Ta5Mn (110) in #123, outermost layer Ta5Mn, subsurface Ta5Mn; DFT-r2SCAN; Δz of surface Mn (positive away from the slab center) -0.30 Å
AgZn2AlSe4 in #121; DFT-r2SCAN; atomic volume 23.7 Å³ per atom
GeBr2F10 (010) in #14, outermost layer F, subsurface F and Br; r²SCAN+rVV10; theoretical Eg(surface) 3.56 eV
alpha-quartz silica in #154, Ga incorporated on the Si sublattice paired with the Na interstitial (Ga_Si–Na_i); DFT-HSE06 (remark: the host may rearrange around Ga_Si–Na_i(-2); Ga_Si–Na_i(-2) may not be converged; some electrons of Ga_Si–Na_i(-2) may be the host's own; the host may rearrange around Na_i(-1)); Eb (Fermi energy at the conduction band edge, positive if bound) 0.52 eV